First-principles data

1. Cl₆CsPbTl (P312): PBEsol bulk modulus B_0 12 GPa